DFT (r2SCAN) predicts that Au2Mg2Ba (I4/mmm, No. 139) ([001] axis strained uniaxially by +1.5%) has a density of states within about 0.2 eV of the Fermi energy of 0.432 states/eV per atom, an energy relative to the unstrained structure of 0.637 meV atom⁻¹ and a uniaxial stress (+ tensile, − compressive) of 0.633 GPa.